With r2SCAN, we obtain for PNO [P4̄, no. 81] a total-energy difference E − E_I212121 of 108.7 meV/atom.